{"formula": "tetragonal Pt-Au compound Pt5Au", "sg": "P4/mmm, tetragonal", "case": "under 15 GPa pressure", "xc": "r²SCAN", "lattice constant a [Å]": 2.762, "lattice constant c [Å]": 11.67, "density [g/cm³]": 21.87, "mean distance to the nearest neighbour [Å]": 2.735, "shortest distance from Pt to its first shell of neighbours [Å]": 2.727, "longest distance from Pt to its first shell of neighbours [Å]": 2.809}
{"formula": "chalcopyrite copper aluminum disulfide", "sg": "I-42d, tetragonal", "case": "ε_biax = +3% in the (110) plane, all other strains zero", "xc": "PET-OMAD-S (machine-learned potential)", "lowest optical phonon at the zone centre (negative if imaginary) [cm⁻¹]": 76.66}